Simulation summary

Task: estimate the HSE06 result for Tl2PtS2 in Pbam.
Answer: calculated Eg (direct) 1.43 eV